Compound, Space group, Method, Mean atomic volume [A^3/atom]
Cs2PbF6, P-3m1, DFT-r2SCAN, 19.9
Eu₂AlTaO₆, "Fm3̄m, cubic", DFT-r2SCAN, 11.8
KPdRuF₇, "C2/c, monoclinic", DFT-r2SCAN, 16.4
ScZrSiP, "Pmmn, orthorhombic", DFT-r2SCAN, 18.4
Sr₂FeSbO₆, "I4/m, tetragonal", r2SCAN+U, 12.5
NaNi₂FeO₆, "P1̄, triclinic", DFT-r2SCAN, 11.4
NaDyPt₄, "F4̄3m, cubic", DFT-PBE, 18.4
MnCo₄P, "Pmn2₁, orthorhombic", DFT-r2SCAN, 11.4